Computed values

Task: estimate the DFT-HSE06 result for Y on Hf's site next to a vacancy of O in HfZrO4 [Pc] (an ordered alloy, in its lowest form at each charge) (remark: not checked against measurements).
Answer: lowest principal value of the elastic dipole (positive if it expands the crystal) (charge -1, Fermi level at the valence band top) 3.7 eV, middle principal value of the elastic dipole (positive if it expands the crystal) (charge -1, Fermi level at the valence band top) 7.1 eV and highest principal value of the elastic dipole (positive if it expands the crystal) (charge -1, Fermi level at the valence band top) 10.3 eV

Q: What does DD-r²SCAN give for a defect pair of substitutional O on the C site and substitutional Mg on the Si site in 4H-silicon carbide [P6$_3$mc, hexagonal] (most stable geometry for each charge state) (remark: not checked against measurements)?
A: The lowest principal value of the elastic dipole (positive if it expands the crystal) (charge 0) is 3.7 eV, the middle principal value of the elastic dipole (positive if it expands the crystal) (charge 0) is 6.6 eV and the highest principal value of the elastic dipole (positive if it expands the crystal) (charge 0) is 7.7 eV.

Q: What does DFT-r2SCAN give for a defect pair of substitutional Sr on the Zr site and substitutional N on the O site in baddeleyite (zirconia) (most stable geometry for each charge state) (remark: not checked against measurements)?
A: The lowest principal value of the elastic dipole (positive if it expands the crystal) (charge +3, Fermi level at the valence band top) is 10.2 eV, the middle principal value of the elastic dipole (positive if it expands the crystal) (charge +3, Fermi level at the valence band top) is 20.3 eV and the highest principal value of the elastic dipole (positive if it expands the crystal) (charge +3, Fermi level at the valence band top) is 23.3 eV.